Ba2MgAg7 (space group P-4m2), Ca substitutional on Mg, substitution level 1/4 by PBEsol => density of states within about 0.4 eV of the Fermi level 0.408 states/eV per atom
L12 TaIr3 (space group Pm-3m), In substitutional on Ir, substitution level 1/24 by optB88-vdW => density of states within about 0.4 eV of the Fermi level 0.394 states/eV per atom
Ti10Ge7 (space group P-31m), vanadium substitutional on Ti (site 2 of 3), substitution level 1/20 by r2SCAN => density of states within about 0.4 eV of the Fermi level 0.661 states/eV per atom
Ag9Al2Sn (space group P4/mmm), neutral Sn antisite on the Al site, supercell size: 24 atoms by PBEsol => density of states within about 0.4 eV of the Fermi level 0.280 states/eV per atom
Pd13Ag3 (space group Amm2) by r2SCAN+SOC => density of states within about 0.4 eV of the Fermi level 1.328 states/eV per atom
YGa3 (space group C2/m) by N12 => density of states within about 0.4 eV of the Fermi level 0.335 states/eV per atom
MgZnRhO4 (space group Imma), B substitutional on Zn, substitution level 1/4 by HSE06 => density of states within about 0.4 eV of the Fermi level 0.003 states/eV per atom, net spin moment of the cell 3 μB, largest spin moment on one atom 0.602 μB
cubic BaNbO3, Y substitutional on Ba, substitution level 1/8 by optPBE-vdW (remark: doubtful) => density of states within about 0.4 eV of the Fermi level 0.309 states/eV per atom
Ba2Ag4SnAs3 (space group P-4m2) by optPBE-vdW (remark: doubtful) => density of states within about 0.4 eV of the Fermi level 0.346 states/eV per atom
ordered Sn0.5Si1.5GeC (space group P3m1), neutral Sn monovacancy (site 2 of 2), supercell size: 48 atoms by GFN1-xTB (tight binding) => density of states within about 0.4 eV of the Fermi level 0.161 states/eV per atom
V2Rh9Al (space group P4/mmm), neutral V vacancy, 48-atom cell by r2SCAN+D3(BJ)-ATM => density of states within about 0.4 eV of the Fermi level 0.840 states/eV per atom
Hf2Zr2CN (space group Cmmm), Cl substitutional on N, substitution level 1/4 by PBEsol => density of states within about 0.4 eV of the Fermi level 0.506 states/eV per atom
BaZn3Ga4 (space group P4/mmm), neutral Ba monovacancy, supercell size: 32 atoms by r2SCAN => density of states within about 0.4 eV of the Fermi level 0.387 states/eV per atom
CsYbS2 (space group P63/mmc), Br substituting for S, 1 in 16 by PBEsol => density of states within about 0.4 eV of the Fermi level 3.374 states/eV per atom
Hf2IrAl3 (space group P6_3/mmc) by GAM => density of states within about 0.4 eV of the Fermi level 0.802 states/eV per atom
NbW2MoS8 (space group Pmm2), neutral native Nb interstitial, supercell size: 24 atoms by rev-vdW-DF2 (remark: doubtful: the cells may differ in a second way, such as a distortion that only some of them made, so their differences needn't come from the stated change) => density of states within about 0.4 eV of the Fermi level 0.270 states/eV per atom